substitutional Li on the Ta site in amorphous TaN (mean across local environments, one per site) was studied in PBEsol on r2SCAN geometries (remark: not checked against measurements; a learned potential made the glass; some hops end in hardly any well; sites were chosen for an easy hop of the host's atom), where its energy barrier for hopping into an adjacent Ta vacancy equals 0.16 eV.

Within RPBE on r2SCAN geometries, substitutional Ru on the Ta site in amorphous TaN (mean across local environments, one per site) (remark: not checked against measurements; a learned potential made the glass; some hops don't start from their lowest state; sites were chosen for an easy hop of the host's atom) is found to have an energy barrier for hopping into an adjacent Ta vacancy of 0.57 eV.

substitutional Zr on the Ta site in amorphous TaN (mean across local environments, one per site) was studied in RPBE on r2SCAN geometries (remark: not checked against measurements; a learned potential made the glass; some hops don't start from their lowest state; sites were chosen for an easy hop of the host's atom), where its energy barrier for hopping into an adjacent Ta vacancy equals 0.98 eV.

substitutional Ru on the Ta site in amorphous Ta2N (mean across local environments, one per site) was studied in RPBE on r2SCAN geometries (remark: not checked against measurements; a learned potential made the glass; sites were chosen for an easy hop of the host's atom), where its energy barrier for hopping into an adjacent Ta vacancy equals 0.40 eV.

substitutional Rh on the Ta site in amorphous Ta50N32O18 (mean across local environments, one per site) was studied in RPBE on r2SCAN geometries (remark: not checked against measurements; a learned potential made the glass; some hops end in hardly any well; sites were chosen for an easy hop of the host's atom), where its energy barrier for hopping into an adjacent Ta vacancy equals 2.16 eV.

substitutional Na on the Ta site in amorphous Ta50N32O18 (mean across local environments, one per site) was studied in RPBE on r2SCAN geometries (remark: not checked against measurements; a learned potential made the glass; other atoms move most in some hops; some hops don't start from their lowest state; sites were chosen for an easy hop of the host's atom), where its energy barrier for hopping into an adjacent Ta vacancy equals 0.16 eV and its difference in vacancy-mediated diffusion activation energy from Ta self-diffusion, taken as barrier difference less vacancy binding energy equals -1.79 eV.

Within RPBE on r2SCAN geometries, substitutional W on the Ta site in amorphous Ru37Ta37N26 (mean across local environments, one per site) (remark: not checked against measurements; a learned potential made the glass; only 2 sites gave a value; sites were chosen for an easy hop of the host's atom) is found to have an energy barrier for hopping into an adjacent Ta vacancy of 1.67 eV.

Within PBEsol on r2SCAN geometries, substitutional La on the Ta site in amorphous TaN (mean across local environments, one per site) (remark: not checked against measurements; a learned potential made the glass; other atoms move most in some hops; some hops don't start from their lowest state; sites were chosen for an easy hop of the host's atom) is found to have an energy barrier for hopping into an adjacent Ta vacancy of 0.15 eV.

Within r²SCAN, substitutional B on the Ta site in amorphous Ta36Si14N50 (mean across local environments, one per site) (remark: not checked against measurements; a learned potential made the glass; only 1 site gave a value; sites were chosen for an easy hop of the host's atom) is found to have an energy barrier for hopping into an adjacent Ta vacancy of 0.71 eV.

Within RPBE on r2SCAN geometries, substitutional Mo on the Ta site in amorphous Ru37Ta37N26 (mean across local environments, one per site) (remark: not checked against measurements; a learned potential made the glass; only 2 sites gave a value; sites were chosen for an easy hop of the host's atom) is found to have an energy barrier for hopping into an adjacent Ta vacancy of 1.55 eV.

Within r²SCAN, Ir on Ta's site in amorphous Ta36Si14N50 (mean over sites) (remark: not checked against measurements; a learned potential made the glass; some hops end in hardly any well; only 1 site gave a value; sites were chosen for an easy hop of the host's atom) is found to have an energy barrier for hopping into an adjacent Ta vacancy of 1.92 eV.

Within r²SCAN, substitutional Ga on the Ta site in amorphous TaN (mean across local environments, one per site) (remark: not checked against measurements; a learned potential made the glass; other atoms move most in some hops; only 2 sites gave a value; sites were chosen for an easy hop of the host's atom) is found to have an energy barrier for hopping into an adjacent Ta vacancy of 0.62 eV.